Simulation summary

| Formula | Case | Method | Remark | Result |
|---|---|---|---|---|
| CCHCHC(a) → CHCHC(a) + C(a) on the molybdenum (321) surface | - | RPBE//rev-vdW-DF2 | - | activation barrier relative to the adsorbed reactant 0.78 eV |
| *(CH3)3CNH2 → *CH3C(CH2)(CH3)NH2 + *H on Ir(111) predosed with fluorine to 11.6 atoms nm⁻² | 1.03 nm² cell | r2SCAN+rVV10//rev-vdW-DF2 | the same calculation in rev-vdW-DF2 missed its lab check on clean surfaces' barriers | activation barrier relative to the adsorbed reactant 0.44 eV; change in apparent activation energy relative to the clean surface, both measured from the gas phase -2.28 eV |
| elementary step Al(CH3)3F* + * → Al(CH3)2F* + CH3* on Ru(0001) | - | optB88-vdW//rev-vdW-DF2 | the same calculation in rev-vdW-DF2 missed its lab check; a bond is so stretched that an adsorbate may be little more than its pieces; a pose with a barely broken bond is lower; a reactant or product has no intact minimum | activation barrier relative to the adsorbed reactant 0.05 eV |
| surface reaction CHNH_ads → CH_ads + NH_ads on tetragonal MoSi2(112), Si termination | - | r2SCAN+rVV10//rev-vdW-DF2 | the same calculation in rev-vdW-DF2 missed its lab check | activation barrier relative to the adsorbed reactant 0.74 eV |
| reaction Rh(acac)(CO)2* → Rh(acac)(CO)* + CO* on Rh(111) precovered with 10.2 O per nm² | 1.57 nm² cell, acac: acetylacetonate | optB88-vdW//rev-vdW-DF2 | the same calculation in rev-vdW-DF2 missed its lab check on clean surfaces' barriers; DFT didn't follow the whole path | activation barrier relative to the adsorbed reactant 0.43 eV |
| AlH(CH3)F* dissociation to AlHF* + CH3* on RuAl(100)-Al | - | rev-vdW-DF2 | this method missed its lab check | activation barrier relative to the adsorbed reactant 1.32 eV; TS energy vs. gas-phase reactant -1.03 eV |
| elementary step cyclo[C(CH2CH3)(SiH2)CHCHCHCH]* → C5H4Et* + SiH2* on the silicon-terminated NiSi2(111) surface | - | rev-vdW-DF2 | this method missed its lab check | activation barrier relative to the adsorbed reactant 0.97 eV |
| reaction Ti(N(CH3)2)2Cl* → Ti(N(CH3)2)Cl* + N(CH3)2* on Si-terminated C54-TiSi2(111) | - | optB88-vdW//rev-vdW-DF2 | the same calculation in rev-vdW-DF2 missed its lab check | activation barrier relative to the adsorbed reactant 0.05 eV |